Calculated properties

Within r²SCAN, orthorhombic VAsO4 (Pnna) is found to have a VB1–VB2 splitting of 0.00 eV. Within r²SCAN, Ce3NpO8 (R-3m) is found to have a basal-plane hole effective mass of 5.9 m₀.